Computed values

DFT-PBEsol run on Mo3Si (Pm-3n), randomly placed Si atoms on Mo sites, 6.2 per 100 lattice sites, or 8% of the Mo sites finished: DOS at EF = 0.53 states/(eV atom)
one-shot HSE06 on r2SCAN+rVV10 orbitals and geometries run on t-Hf0.5Zr0.5O2 (112) slab in vacuum (P42/nmc, 8 cation layers), indexed on a 3.6 × 3.6 × 5.2 Å cell, Hf and Zr in alternate planes, with 3 HF taken up on each face per 37 Å² cell (remark: not checked against measurements; it may have no barrier to the lower form; rough, as the bare film leaves this phase; only metastable) finished: [E(slab + n HF) − E(bare slab) − n E(HF)]/n = -1.779 eV
r2SCAN with half a core hole run on am-InGaZnO4, O atom (neighbours Ga at 1.91 Å (which has 3 O), Zn at 2.02 Å (4 O), Zn at 2.07 Å (4 O), Zn at 2.08 Å (4 O); 2.74 Å from the defect) at an O vacancy (charge 0; the missing O was bonded to 2 Ga and 1 Zn; nearest metals Ga at 1.4 Å, Ga at 1.5 Å, Zn at 2.8 Å, In at 2.9 Å and In at 3.4 Å), 1 eV broadening, energy scale calibrated to ZnO's measured peak (remark: not checked against measurements; a learned potential made the glass; includes a lasting rearrangement of the glass) finished: O K-edge XAS peak cross-section (1st of 3 peaks) = 1.05 Mb, cross section at the 2nd of 3 maxima in the O K-edge NEXAFS = 1.24 Mb, peak absorption cross section σ_peak at the oxygen K edge (3rd peak out of 3) = 0.45 Mb
r2SCAN+rVV10 run on monoclinic HfO2(-111) with hydroxyl coverages of 2.3 OH/nm² (terminal) and 2.3 OH/nm² (bridging), reaction O-H* + Hf(NMe2)4 → O-Hf(NMe2)3* + HNMe2 (first ligand exchange), 1.31 nm² cell (remark: not checked against measurements) finished: adsorption energy of the reactant before it reacts (negative values mean binding) = -3.12 eV, E_rxn (separated products vs. separated reactants) = -3.52 eV, reaction energy to the adsorbed product state, referenced to the separated reactants, before desorption = -3.41 eV
LAK + Landauer transport run on Al at the Σ9 (114)[1-10] symmetric tilt grain boundary in bcc Mo, substituting for Mo, 2.37 solute atoms per nm² (remark: the same calculation in r2SCAN missed its lab check on pure metals' clean boundaries; may not be converged) finished: excess specific resistance relative to the clean boundary = -0.026 fΩ m², area-specific resistance = 0.932 fΩ m², electron reflection coefficient R (mean) = 52.5 %, conductance per area from the Landauer formula = 0.5628 ×10¹⁵ S/m²
CCSD(T)//ωB97X-D3(BJ) run on the gas-phase dissociative ionization e⁻ + tBuOH → CH3C(CH2)(CH3)OH⁺ (rearranged) + H + 2 e⁻, parent molecule: tert-butanol finished: thermochemical threshold at 0 K = 10.28 eV
ωB97M-V//ωB97X-D3(BJ) run on gaseous InH(OMe)2, name: hydridodimethoxoindium finished: O 2p character of the vertically ionized orbital = 78 %, H 1s character of the vertically ionized orbital = 13 %, C 2p character of the vertically ionized orbital = 5 %, RMS radius of the vertically ionized orbital = 1.8 Å
PBE0-D3(BJ) run on the gas-phase reaction In(acnac)3 → In(acnac)2 + acnac, acnac: 4-methylamino-3-penten-2-onato (remark: not checked against measurements) finished: bond-breaking enthalpy at 298 K = 344.6 kJ/mol, reaction entropy change at 298 K, 1 bar = 240 J/(mol K)